First-principles data

Task: estimate the PBEsol result for Mo1 Pt1 Ru1 W1 (Pmmm, No. 47) (constrained to the NbMoRuPt lattice).
Answer: electron-phonon resistivity at 300 K 14 micro-ohm cm